First-principles data

(101̄0) hexagonal Mg₃Ru₂PtSn₃ surface [P6̄2m], 12.9 Å slab by DFT-HSE06 -> vacuum work function 4.10 eV
orthorhombic La₄NiPdN₄ [Cmmm] by DFT-HSE06 -> theoretical band gap 0.00 eV
La4Cu8As5P [C2] by PET-OMat-S (machine-learned potential) -> bulk modulus 80 GPa
orthorhombic NbMoIr₃Co₃ [Amm2] by DFT-r2SCAN -> net magnetization 0.46 Bohr magnetons per atom
cubic KTaO₃ [Pm3̄m], tungsten replacing tantalum (W_Ta), 1/8 substitution by DFT-HSE06 (remark: doubtful) -> M_tot per cell 0.500 μB, maximum site-projected spin moment 0.207 μB
cubic MgCu₆O₈ [Fm3̄m], neutral native oxygen interstitial (Oᵢ), cell size N_atoms = 30 by PBEsol+DMFT -> largest screened d-shell local moment in the paramagnetic phase 0.396 μB, max. d-shell μ_inst 0.962 μB
cubic DyAu₂In [Fm3̄m] by DFT-PBEsol -> mean density of states in a window of roughly ±0.4 eV centred on E_F 1.724 states/eV per atom, spin polarisation near the Fermi level -76.92 %, maximum site-projected spin moment 4.707 μB
(112̄0) hexagonal InAu₂Sb surface [P6̄m2], 6.5 Å slab by MS-B86bl (remark: doubtful: it includes the strain energy of another functional's geometry) -> surface energy γ 0.64 J m-2
monoclinic ordered Cs₀.₅Rb₁.₅ZnSn [Pm], lithium replacing zinc (Li_Zn), 1/8 substitution by MACE-MPA-0 (machine-learned potential) -> energy of substitution -0.03 eV
triclinic HgHI [P1], sheet, 1L by GLLB-SC (remark: doubtful) -> direction-averaged hole mass m_h (harmonic mean) 3.418 m_e
(110) cubic RhAsS surface [P2₁3], 8.1 Å slab by DFT-HSE06 -> theoretical smallest valence-to-conduction band gap at the same k-point 0.579 eV
monoclinic KNaZnSe₂ [C2/c] by DFT (LDA) -> electron band mass 0.20 m_e
tetragonal Y₄AgIn [P4/mmm], copper replacing silver (Cu_Ag), 1/4 substitution by r2SCAN+SOC -> energy of substitution 0.28 eV
CsCl-type CoAl, ruthenium replacing cobalt (Ru_Co), 1/16 substitution by PET-OMat-S (machine-learned potential) -> energy of substitution -0.21 eV
hexagonal ScSb [P6₃/mmc], neutral native antimony interstitial (Sbᵢ), Sb-rich limit, 32-atom supercell by DFT-r2SCAN -> formation energy E_f 2.71 eV
(001) cubic LuB₁₂ surface [Fm3̄m], 11.1 Å slab by MS1 -> mean density of states in a window of roughly ±0.2 eV centred on E_F 0.161 states/eV per atom
(112̄0) rhombohedral ordered Ba₀.₈Ca₀.₂Te surface [R3̄m], 7.2 Å slab by HISS -> theoretical smallest valence-to-conduction band gap at the same k-point 1.863 eV
ordered In₀.₇₅Ga₀.₂₅Te₀.₁₂₅Se₀.₈₇₅, neutral tellurium on the gallium site (Te_Ga) (next to 1 In, 1 Se and 2 Te) in a sheet, 32-atom cell, chemical potentials of the pure elements by SevenNet-l3i5 (machine-learned potential) -> formation energy E_f 1.44 eV
(110) tetragonal TaCu₂Al surface [P4/mmm], 4.0 Å slab by DFT-HSE06 -> vacuum work function 4.27 eV
monoclinic Ca₂IrGaO₆ [C2/m], silicon replacing gallium (Si_Ga), 1/4 substitution by DFT-HSE06 -> mean density of states in a window of roughly ±0.4 eV centred on E_F 0.055 states/eV per atom, spin polarisation near the Fermi level -99.27 %, M_tot per cell 7 μB, maximum site-projected spin moment 1.016 μB
rhombohedral Ag₄CuS₂ [R3̄m] by DFT-PBEsol -> formation enthalpy 0.00 eV/atom
cubic TaMnCo₂ [Fm3̄m], neutral vacant manganese site (Va_Mn), 32-atom cell, chemical potentials of the pure elements by PET-OMat-S (machine-learned potential) -> formation energy E_f 2.28 eV
monoclinic Ag₂Te₃Mo₃O₁₆ [C2], neutral native silver interstitial (Agᵢ), cell size N_atoms = 24 by DFT-r2SCAN -> maximum host-atom displacement Δr_max 1.488 Å
rhombohedral Ba₂NiP [R3m] by DFT-PBEsol -> theoretical band gap 0.00 eV
(101̄0) hexagonal Cu₅Al surface [P6̄2m], 7.6 Å slab by DFT-PBEsol -> surface energy γ 1.90 J m-2
(100) tetragonal Nb₈In surface [I4/mmm], 9.8 Å slab by DFT-r2SCAN -> surface energy γ 2.60 J m-2
(001) tetragonal LaZr₈ surface [I4/mmm], 6.8 Å slab by DFT-HSE06 -> theoretical band gap 0.00 eV
BaCuBiSe3 [P21/m], (010) surface, 8.3 Å film by DFT-PBEsol -> surface energy γ 0.44 J m-2
cubic FrCdCl₃ [Pm3̄m], indium replacing cadmium (In_Cd), 1/8 substitution by r2SCAN+rVV10 -> energy of substitution 0.69 eV
(010) orthorhombic ScRh₆Ga₅ surface [Cmmm], 6.4 Å slab by MS0 -> vacuum work function 4.78 eV
orthorhombic Y₃Zn [Cmmm] by DFT-PBEsol -> mean density of states in a window of roughly ±0.4 eV centred on E_F 1.236 states/eV per atom, Hill shear modulus 30.09 GPa, Young's modulus (Voigt–Reuss–Hill average) 74.90 GPa, ν_H 0.245, longitudinal wave velocity of the polycrystalline aggregate 4.135 km/s, shear sound speed (polycrystalline) 2.404 km/s
(112̄0) trigonal NiCu₅ surface [P3̄m1], 3.8 Å slab by r2SCAN+rVV10 (remark: doubtful: it includes the strain energy of another functional's geometry) -> surface energy γ 2.23 J m-2